r2SCAN run on amorphous 2:3:1 indium-gallium-zinc oxide, O atom (bonded to 2 Ga and 2 Zn; 2.64 Å from the defect) at an O vacancy holding one H (charge -1; as H on metal; the missing O was bonded to 1 In and 2 Ga; nearest metals In at 1.8 Å, Ga at 1.8 Å, Ga at 2.4 Å, Zn at 2.8 Å and In at 2.9 Å) (remark: such values missed their lab check; a learned potential made the glass; metals trap two of the electrons, and in HSE06 such forms are almost never as stable as charge +1) finished: nuclear quadrupole coupling constant C_Q of ¹⁷O = 2.29 MHz, asymmetry parameter η of the electric field gradient tensor = 0.52
LAK on r2SCAN geometries run on amorphous indium-zinc oxide (2:1 In:Zn), O atom (bonded to 2 In and 2 Zn; 2.61 Å from the defect) at an O vacancy (charge +2; the missing O was bonded to 4 In; nearest metals In at 2.1 Å, In at 2.3 Å, In at 2.5 Å, In at 2.6 Å and In at 3.3 Å) (remark: such values missed their lab check; a learned potential made the glass) finished: nuclear quadrupole coupling constant C_Q of ¹⁷O = 3.50 MHz
r2SCAN with semicore states run on amorphous indium-gallium oxide (1:5 In:Ga), O atom (bonded to 3 Ga at 1.85 to 1.90 Å) (the 3rd highest in coupling of 3 such), defect-free, melt-quenched sample 7 (remark: such values missed their lab check; a learned potential made the glass) finished: nuclear quadrupole coupling constant C_Q of ¹⁷O = 5.33 MHz
HSE06 on r2SCAN geometries run on amorphous Ga-Zn oxide (Ga:Zn = 1:1), O atom (bonded to 2 Ga and 1 Zn; 3.90 Å from the defect) at interstitial H (charge -1; as H on metal; nearest metals Zn at 1.7 Å, Zn at 1.7 Å, Zn at 2.8 Å, Zn at 3.1 Å and Ga at 3.2 Å) (remark: such values missed their lab check; a learned potential made the glass; usually not the lowest form at this charge) finished: nuclear quadrupole coupling constant C_Q of ¹⁷O = 4.14 MHz
r2SCAN with semicore states run on amorphous Ga-Zn oxide (Ga:Zn = 5:1), O atom (bonded to 2 Ga and 1 Zn at 1.82 to 2.07 Å), defect-free, quenched sample 6 (remark: such values missed their lab check; a learned potential made the glass) finished: nuclear quadrupole coupling constant C_Q of ¹⁷O = -7.05 MHz
HSE06 on r2SCAN geometries run on amorphous gallium-zinc oxide (1:2 Ga:Zn), O atom (bonded to 1 Ga and 3 Zn; 3.60 Å from the defect) at interstitial H (charge -1; as H on metal; nearest metals Zn at 1.6 Å, Zn at 1.6 Å, Ga at 3.0 Å, Zn at 3.5 Å and Zn at 3.6 Å) (remark: such values missed their lab check; a learned potential made the glass; usually not the lowest form at this charge; includes a lasting rearrangement of the glass) finished: nuclear quadrupole coupling constant C_Q of ¹⁷O = -2.80 MHz
HSE06 on r2SCAN geometries run on amorphous indium-gallium oxide (1:1 In:Ga), O atom (bonded to 1 In and 2 Ga; 2.97 Å from the defect) at an O vacancy holding one H (charge +1; as H on metal; the missing O was bonded to 1 In and 2 Ga; nearest metals Ga at 1.6 Å, In at 2.1 Å, Ga at 2.1 Å, In at 3.5 Å and Ga at 3.7 Å) (remark: such values missed their lab check; a learned potential made the glass) finished: nuclear quadrupole coupling constant C_Q of ¹⁷O = 5.76 MHz
LAK on r2SCAN geometries run on amorphous indium-gallium oxide (2:1 In:Ga), O atom (bonded to 2 In and 1 Ga at 1.86 to 2.15 Å), defect-free, melt-quenched sample 5 (remark: such values missed their lab check; a learned potential made the glass) finished: nuclear quadrupole coupling constant C_Q of ¹⁷O = 5.06 MHz
r2SCAN run on amorphous indium-zinc oxide (1:3 In:Zn), O atom (bonded to 1 In and 4 Zn; 2.13 Å from the defect) at interstitial H (charge +1; as a hydroxyl; nearest metals Zn at 2.4 Å, In at 2.5 Å, Zn at 2.5 Å, In at 2.6 Å and Zn at 3.0 Å) (remark: such values missed their lab check; a learned potential made the glass) finished: nuclear quadrupole coupling constant C_Q of ¹⁷O = -2.54 MHz, asymmetry parameter η of the electric field gradient tensor = 0.17
LAK on r2SCAN geometries run on amorphous 1:4:1 indium-gallium-zinc oxide, O atom (bonded to 1 In, 1 Ga and 2 Zn; 3.86 Å from the defect) at interstitial H (charge -1; as a hydroxyl; nearest metals Zn at 2.4 Å, Ga at 2.5 Å, In at 2.6 Å, Zn at 2.7 Å and Zn at 2.7 Å) (remark: such values missed their lab check; a learned potential made the glass; it may ionize in a larger cell; metals trap two of the electrons, and in HSE06 such forms are almost never as stable as charge +1; the sign means little, as η is near 1) finished: nuclear quadrupole coupling constant C_Q of ¹⁷O = -1.42 MHz
r2SCAN with semicore states run on amorphous indium-zinc oxide (5:1 In:Zn), O atom (bonded to 3 In at 2.07 to 2.20 Å), defect-free, melt-quenched sample 7 (remark: such values missed their lab check; a learned potential made the glass; the sign means little, as η is near 1) finished: nuclear quadrupole coupling constant C_Q of ¹⁷O = 3.28 MHz
LAK on r2SCAN geometries run on amorphous gallium-zinc oxide (2:1 Ga:Zn), O atom (bonded to 3 Ga at 1.82 to 1.91 Å), defect-free, melt-quenched sample 7 (remark: such values missed their lab check; a learned potential made the glass) finished: nuclear quadrupole coupling constant C_Q of ¹⁷O = 5.69 MHz